First-principles data

| Compound | Symmetry | Case | Theory | Remark | Result | lab value |
|---|---|---|---|---|---|---|
| ZnAlGaSe3Te | P1 | - | DFT (r2SCAN) | without LO-TO splitting | top zone-centre optical mode 356 cm⁻¹ | - |
| TaTiSi | P-62m | at the lattice parameters of ZrTiSi | DFT (r2SCAN) | - | nearest-neighbor distance averaged over all atoms 2.671 Å; mean Ta-site bond distance (CN = 11) 2.974 Å | - |
| Ba3Lu2O7 | I4/mmm | - | DFT (r2SCAN) | without LO-TO splitting | top zone-centre optical mode 537 cm⁻¹ | - |
| zinc-blende AlP | F-43m | +1.5% shear strain between [110] and [001] | GFN1-xTB (tight binding) | - | strain energy E_s 0.724 meV atom⁻¹; tangential stress 0.722 GPa | - |
| Cd2ScPd2 | C2/m | - | hybrid DFT (HSE06) | - | formation enthalpy -0.69 eV/atom | - |
| Cs4RbCuO2Te | P4/mmm | +1.12% shear strain between [110] and [001] | DFT (r2SCAN) | - | strain energy E_s 0.080 meV atom⁻¹; tangential stress 0.062 GPa | - |
| Mg2V2O7 | P-1 | -0.8% axial strain in the [100] direction | r2SCAN+rVV10 | - | theoretical band gap 3.08 eV | - |
| BaCaSnF8 | Cm | - | DFT (r2SCAN) | - | mean atomic volume 16.0 Å3/atom | - |
| InBiO2 | P63/mmc | -3.6% biaxial strain in the (11-20) plane | r2SCAN+SOC | - | N(E) within ~0.2 eV of E_F 0.155 states/eV per atom; half-trace of the in-plane stress tensor (compression negative) -8.915 GPa | - |
| PbZn3S4 | P-43m | - | DFT (r2SCAN) | - | reciprocal of the direction-averaged inverse hole effective mass 0.874 m_0 | - |
| L12 FePd3 | - | pressurized to 5 GPa | DFT (PBEsol) | - | net magnetization 1.08 μB per atom | FePd3 (Cu3Au type, Pm-3m) at ambient pressure: saturation moment per atom = 1.09 μB (0 K, ordered state) |
| CaZn3Te4 | Pm | - | DFT (r2SCAN) | - | mean atomic volume 32.2 Å3/atom | - |
| K2Zn2STe2 | C2/m | - | DFT (r2SCAN) | - | electron band mass 0.32 m_0 | - |
| In2SnF4 | I4/mmm | - | DFT-LDA | - | mean atomic volume 17.2 Å3/atom | - |
| CsRbAl2S4 | C2 | - | DFT (r2SCAN) | - | mean clamped-ion dielectric constant 3.235; static refractive index n(0) averaged over directions 1.798 | - |
| Hf2ZrSeTe5 | P3m1 | at 8 GPa | SCAN+rVV10 | - | N(E) within ~0.2 eV of E_F 0.285 states/eV per atom | - |
| Y3GaAlN5 | I4mm | - | hybrid DFT (HSE06) | without LO-TO splitting | top zone-centre optical mode 717 cm⁻¹ | - |
| stannite Cu2HgSiTe4 | - | - | DFT (PBEsol) | - | G_H 22.64 GPa; aggregate Young's modulus Y (VRH) 59.88 GPa; elastic stiffness coefficient c11 76.00 GPa; elastic stiffness coefficient c12 46.17 GPa; elastic stiffness coefficient c13 47.18 GPa; elastic stiffness coefficient c33 72.41 GPa | - |
| Cd6SeTe5 | P3m1 | - | r2SCAN0 | - | theoretical band gap 2.21 eV | - |
| Cs2Pd2PtSe4 | Fmmm | -0.75% biaxial strain in the (010) plane | DFT (PBEsol) | - | minimum optical phonon frequency ω_min at the Γ point (imaginary modes negative) 44.06 cm⁻¹ | - |
| RhNi2Sn | P4/mmm | - | WC | - | N(E) within ~0.2 eV of E_F 1.087 states/eV per atom; average band velocity magnitude at E_F 2.131 10⁵ m/s; degree of spin polarisation around E_F -17.98 %; highest spin magnetic moment among all atomic sites 0.190 μB | - |
| PbCd5Se6 | R3 | - | DFT (PBEsol) | - | bulk modulus 43 GPa | - |
| Ti4NiCu3 | P4mm | - | hybrid DFT (HSE06) | - | N(E) within ~0.2 eV of E_F 0.460 states/eV per atom; G_H 68.35 GPa; aggregate Young's modulus Y (VRH) 177.3 GPa; elastic stiffness coefficient c11 238.1 GPa; elastic stiffness coefficient c12 81.99 GPa; elastic stiffness coefficient c13 118.1 GPa | - |
| Ba2LaTaO6 | C2/m | - | hybrid DFT (HSE06) | - | minimum optical phonon frequency ω_min at the Γ point (imaginary modes negative) 59.22 cm⁻¹ | - |
| BeTe | F-43m | +1.5% uniaxial strain along [001], other dimensions held | DFT (r2SCAN) | - | nearest-neighbor distance averaged over all atoms 2.464 Å; min. Be–1NN distance 2.464 Å; maximum first-shell bond length around beryllium 2.464 Å | - |
| Cd4Zn4S5Se3 | P3m1 | - | DFT (r2SCAN) | doubtful | phonon thermal conductivity along the c-axis at 300 K 2.948 W/(m K) | - |
| Cu3Ir4Ge2 | P-3m1 | - | MS-PBEl | - | theoretical band gap 0.00 eV | - |
| FeB2 | Pnma | at 20 GPa | DFT (r2SCAN) | - | maximum first-shell bond length around boron 2.165 Å; ΔV/V_0 -5.329 % | - |
| Li2TlAsI6 | R-3 | -1% axial strain in the [0001] direction | evGW0@r2SCAN | - | theoretical minimum direct energy gap 3.235 eV | - |
| MoNi2Al | P4/mmm | - | DFT (r2SCAN) | - | N(E) within ~0.2 eV of E_F 0.827 states/eV per atom; ħω_p (directional average) 5.766 eV; Drude ħω_p (ab-plane component) 6.234 eV; c-axis Drude plasma frequency 4.692 eV; mean ρ_0 × λ over crystal directions 6.930 10⁻¹⁶ Ω m²; basal-plane ρλ 5.900 10⁻¹⁶ Ω m² | - |
| Pb2HgSn3Se6 | C2/m | -2% axial strain in the [010] direction | DFT (PBEsol) | - | mean atomic volume 26.3 Å3/atom | - |
| BaPtAl3 | I4mm | - | MACE-MPA-0 (machine-learned potential) | - | G_H 33.17 GPa; aggregate Young's modulus Y (VRH) 85.18 GPa; elastic stiffness coefficient c11 102.5 GPa; elastic stiffness coefficient c12 38.46 GPa; elastic stiffness coefficient c13 52.19 GPa; elastic stiffness coefficient c33 101.9 GPa | - |